Computed values

When the (1 1 0) surface plane of Ta2NbRu3 (P4/mmm) (4.3-Å-thick slab) is calculated with DFT-PBEsol, the density of states within about 0.2 eV of the Fermi level is 1.213 states/eV per atom. When NbW2Mo2 (Fmm2) is calculated with DFT-PBEsol, the density of states within about 0.2 eV of the Fermi level is 0.478 states/eV per atom. When FeB-type HfSi is calculated with DFT (LDA), the density of states within about 0.2 eV of the Fermi level is 0.226 states/eV per atom. When delta-WN is calculated with SCAN, the density of states within about 0.2 eV of the Fermi level is 0.513 states/eV per atom and the mean Fermi velocity is 7.099 10⁵ m/s.